Computed values

barium hexafluoroarsenate in P1̄
functional: r2SCAN+rVV10 shifted to the HSE06 gap
long-wavelength refractive index: 1.47
optical dielectric constant: 2.17
refractive index at 589 nm: 1.48
long-wavelength birefringence: 0.011
birefringence Δn at 589 nm: 0.011
constringence: 100

Cl5 Fe1 W1 in C2/c
functional: r2SCAN+U+rVV10 shifted to the HSE06 gap
long-wavelength refractive index: 1.97
optical dielectric constant: 3.88
refractive index at 589 nm: 2.03
long-wavelength birefringence: 0.084
birefringence Δn at 589 nm: 0.101
constringence: 22